First-principles data

SiH adlayer on Si-terminated NiSi2(111) (slab area 1.15 × 10⁻¹⁴ cm² per cell) was studied in rev-vdW-DF2 (remark: not checked against measurements; the surface itself rearranges; at best metastable in rev-vdW-DF2), where its integral formation energy per adsorbate at 12.2 nm⁻², SiH4(g)/H2(g) references equals 0.03 eV. The (C(O)–C(O)) defect complex in monoclinic HfO2 in No. 14 (most stable configuration of each charge state) was studied in HSE (remark: the supercell may bias an open shell's anisotropy; not checked against measurements), where its ΔE^f (q = +1, EF = Ev, hydrostatic, ΔV/V0 = -1.5%) equals 32 meV, its formation enthalpy change of the defect in charge state +1 with -2% equibiaxial strain in the (001) plane, Fermi energy at the valence-band edge equals 87 meV, its formation enthalpy change of the defect in charge state +1 with +2% equibiaxial strain in the (001) plane, Fermi energy at the valence-band edge equals -156 meV, its formation energy relative to the unstrained crystal at -1% strain under [100] uniaxial stress, charge +1, Fermi energy at the valence band edge equals 40 meV and its formation energy relative to the unstrained crystal at +1% strain under [100] uniaxial stress, charge +1, Fermi energy at the valence band edge equals -48 meV. The reaction [C4H9O3P]H* + Hf(MeCp)2Me(OMe) → [C4H9O3P]Hf(MeCp)2(OMe)* + CH4 (Hf(MeCp)2Me(OMe) = methoxo(methyl)bis(methylcyclopentadienyl)hafnium) at a full inhibitor layer of butylphosphonic acid (bound by BuPO3H2 + OH* → PC4H10O3* + H2O; 3.4 per nm²), less one molecule per cell, on amorphous SiO2 with 4.1 OH/nm² (lateral cell area 1.45 nm², under 10 Pa of gas) was studied in transition-state theory on optB88-vdW//r²SCAN+rVV10 (remark: not checked against measurements; from a constrained structure, not a true saddle; one patch of a glass that a learned potential made; the slab has a lower form; the true top may be higher; with estimated vibrations), where its kB T² d ln k/dT for the reaction from the adsorbed state at 250 °C equals 0.65 eV, its log10 of the first-order rate constant for reaction of the adsorbed species, in s⁻¹, at 250 °C equals 4.9, its lg(k_rev/s⁻¹), T = 250 °C equals -7.5 and its log10 of the reactive sticking probability at 250 °C equals -2.5. the gas-phase formation of Rh(CH2CHCH2)2I and SiH2ICH2CHCH2 from Rh(CH2CHCH2)3 and SiH2I2 via ligand exchange was studied in transition-state theory with Eckart tunneling on r²SCAN-D4//ωB97X-D3(BJ) (remark: not checked against measurements), where its log10 of the high-pressure-limit rate constant (cm³ molecule⁻¹ s⁻¹) at 100 °C equals -20.9, its log10 of the high-pressure-limit rate constant (cm³ molecule⁻¹ s⁻¹) at 200 °C equals -19.9, its log10 of the high-pressure-limit rate constant (cm³ molecule⁻¹ s⁻¹) at 300 °C equals -19.2 and its log10 of the high-pressure-limit rate constant (cm³ molecule⁻¹ s⁻¹) at 400 °C equals -18.8. Within TASK, an H interstitial near the interface of pseudomorphic Al0.5Ga0.5N with GaN(0001) (2.4 Å into the Al0.5Ga0.5N from interface 1, the Ga face, (0001), of GaN against Al0.5Ga0.5N, bonded to 1 N at charge +1, bonded to 2 Al + 1 Ga at charge -1) (remark: one site in one model; a metastable level in HSE06; the same calculation in HSE06 missed its lab check) is found to have an ε(0/-1) − E_VBM, GaN of 1.35 eV. Within PBE0-D3(BJ)//ωB97X-D3(BJ), the gas-phase dissociative electron attachment e⁻ + Sc(MeCp)2 → Sc(MeCp)⁻ + MeCp (remark: not checked against measurements) is found to have a reaction threshold energy from thermochemistry at 0 K of 3.79 eV. Within HSE06 ΔSCF on r²SCAN+rVV10 geometries, a C atom (bonded to 2 H, C and Al; C-C 1.53 Å, C-Al 1.99 Å; one of 2 alike) of intact adsorbed AlEt3 on clean Si(100)-p(2×2) surface with asymmetric dimers (surface concentration Γ = 0.85 nm⁻²) (remark: not checked against measurements; at best metastable, as a reacted form is lower) is found to have a binding-energy shift ΔEB of the C 1s level relative to C with 2 H, C and Al as neighbors in gaseous Et3Al of -1.50 eV. Within transition-state theory on HSE06-D3(BJ)//r²SCAN+rVV10, the reaction MoO2Br* + H2 → MoHO2* + HBr on β-Si3N4(0001) with 6.0 OH and 6.0 NH per nm², carrying the product of O-H* + MoO2Br2 → O-MoO2Br* + HBr (lateral cell area 1.50 nm², under 10 Pa of gas) (remark: not checked against measurements; the reference surface relaxed to a lower form; the slab has a lower form) is found to have a base-10 logarithm of the per-site net rate in s⁻¹ at 150 °C, assuming no competing reactions of -13.2, a base-10 logarithm of the per-site net rate in s⁻¹ at 250 °C, assuming no competing reactions of -10.3, a base-10 logarithm of the per-site net rate in s⁻¹ at 350 °C, assuming no competing reactions of -8.3 and a base-10 logarithm of the per-site net rate in s⁻¹ at 450 °C, assuming no competing reactions of -6.9. Within r²SCAN+rVV10, an individual ruthenium atom adsorbed on the (111) surface of rhodium under an equibiaxial compressive strain of 1.5% (remark: not checked against measurements; the slab's magnetism may be an artefact) is found to have a lowest-barrier direction's hop activation energy of 0.136 eV. the reactant complex (RC) for the ligand-exchange reaction MoCl4 + SiH2I2 → MoCl3I + SiH2ClI in the gas phase (triplet state) was studied in ωB97X-D3(BJ), where its entropy relative to the separated reactants at 298 K and 1 bar equals -157.4 J/(mol K), its Σq_Hirshfeld (atoms of reactant 1) equals -0.18 e and its net spin population on the first reactant fragment equals 1.97. Within transition-state theory with Eckart tunneling on ωB97M-V//ωB97X-D3(BJ), the vapor-phase conversion of MoI4 into MoH(SiH3)I4 via SiH4 oxidative addition (remark: this method missed its lab check on rates; part of the path wasn't followed, so the barrier may be higher; needs a change of spin, so may be far slower; may be far slower at low pressure; a path in another spin may be far faster) is found to have a log₁₀ reaction probability per collision (100 °C, singlet surface, high-pressure limit) of -28.5, a log₁₀ reaction probability per collision (200 °C, singlet surface, high-pressure limit) of -23.2, a log₁₀ reaction probability per collision (300 °C, singlet surface, high-pressure limit) of -19.8 and a log₁₀ reaction probability per collision (400 °C, singlet surface, high-pressure limit) of -17.3. Within r²SCAN+rVV10 with PBEsol's Born charges and ε∞, Ruddlesden-Popper-type Sr4Ti3O10 ((001) film clamped to the lattice of SrRuO3, space group I4/mmm, the ideal Ruddlesden-Popper cell's axes a ≤ b, single domain at 0 K and fixed strain) (remark: this method missed its lab check; functionals disagree on whether it's polar) is found to have a minimum eigenvalue of the total (electronic + ionic) dielectric tensor of 36.1, an intermediate principal static dielectric constant of 740 and a static dielectric constant κ along the highest-permittivity principal axis of 890.